Simulation summary

Na2InBr3 (space group Immm); vdW-DF-cx; net magnetic moment μ: 0.00 μB/atom
ReO2F (space group P4/mmm); r2SCAN+rVV10, from the optical spectrum; free-carrier plasma frequency ωp: 6.22 eV
NaScI3 (space group P6322); r2SCAN+rVV10; net magnetic moment μ: 0.00 μB/atom
PbYCuSe2S (space group Cmcm); DFT-r2SCAN; mass density: 6.58 g/cm^3; energy relative to the most stable decomposition products: 12 meV per atom; atomisation energy per atom: 4.37 eV atom⁻¹
LuB6 (space group Pm-3m); DFT-r2SCAN; energy width ΔE of the transparent range above the lowest plasmon resonance: 0.18 eV; spectral bandwidth of optical hyperbolicity: 0.00 eV; chroma C*: 21; CIE L*: 46; a* (redness/greenness): -5; b*: -20
C15 LaNi2 (space group Fd-3m), element: Ni; r2SCAN, initial state alone; mean initial-state Ni 2p3/2 core-level binding energy: 852.62 eV; initial-state ΔEB of Ni 2p3/2 (max − min over sites): 0.00 eV
YCd3 (space group Pm-3m); DFT-PBE; mass density: 7.27 g/cm^3; energy relative to the most stable decomposition products: 38 meV per atom; atomisation energy per atom: 1.87 eV atom⁻¹; density of states at the Fermi level: 0.96 per eV per atom
Zn3InGaS5 (space group R3m); r2SCAN+rVV10; cell volume per atom: 20.0 Å^3/atom